Simulation summary

[GGA-PBE] Ga3AlAs2Bi2 [Pm]: formation energy from the elements = -0.12 eV atom⁻¹
[GGA-PBEsol] trigonal Al₂GaCo₂ [P3m1]: formation energy from the elements = -0.42 eV atom⁻¹
[WC] orthorhombic SnGeO₄ [Pmmm]: formation energy from the elements = -1.51 eV atom⁻¹
[GGA-PBE] CuAl2SiN4 [P-6m2] (remark: doubtful: it includes the strain energy of another functional's geometry): formation energy from the elements = -0.57 eV atom⁻¹
[r²SCAN] monoclinic Na₄SeS₅ [Cm]: formation energy from the elements = -0.81 eV atom⁻¹
[r²SCAN] tetragonal Cr₃W₂Ta₃N₄ [P4mm]: formation energy from the elements = -0.65 eV atom⁻¹
[GGA-PBE] scheelite lanthanum niobate: formation energy from the elements = -3.17 eV atom⁻¹
[GGA-PBE] cubic BAs [F-43m]: formation energy from the elements = -0.03 eV atom⁻¹
[r2SCAN+rVV10] monoclinic SnCo₃Mo₃GeSi₂ [Pm]: formation energy from the elements = -0.02 eV atom⁻¹
[GGA-PBEsol] tetragonal SnRb₂Br₄Cl₂ [I4/mmm]: formation energy from the elements = -1.42 eV atom⁻¹
[LAK] MoWPt4NiSi5 [Pm] (remark: doubtful: it includes the strain energy of another functional's geometry): formation energy from the elements = -0.38 eV atom⁻¹
[GGA-PBE] rhombohedral ZnCdS₂ [R3m]: formation energy from the elements = -0.71 eV atom⁻¹
[GGA-PBEsol] tetragonal V₂LuEuSe₈ [I4̄m2]: formation energy from the elements = -0.88 eV atom⁻¹
[PET-MAD-S 1.6 (machine-learned potential)] monoclinic Pb₄S₂SeTe [Cm]: formation energy from the elements = -0.63 eV atom⁻¹
[r2SCAN+D3(BJ)] zinc-blende SnC [F-43m] (remark: doubtful: it includes the strain energy of another functional's geometry): formation energy from the elements = 0.67 eV atom⁻¹
[SevenNet-l3i5 (machine-learned potential)] monoclinic magnesium metasilicate [C2/m]: formation energy from the elements = -2.76 eV atom⁻¹; vs expt.: MgSiO3 (enstatite, Pbca): formation enthalpy -1545.6 kJ/mol (298.15 K)